Within r2SCAN molecular dynamics, the recoil ejection of SiCl from the surface of originally bare, Si–O–Si-bridged α-quartz SiO2(0001) to which HCl has been added at 0.7 per nm² (kick along the outward normal to the group SiCl as a whole, which has 3 Si-O bonds to the surface and whose Si lies 1.94 Å below the highest atom, 1.44 nm² cell at 0 K) (remark: not checked against measurements; it's so stretched that it may come apart) is found to have an outward kinetic energy left to the SiCl once it has escaped (estimated after a recoil of 36.61 eV) of 12.74 eV and an outward kinetic energy left to the SiCl once it has escaped (estimated after a recoil of 38.67 eV) of 16.64 eV.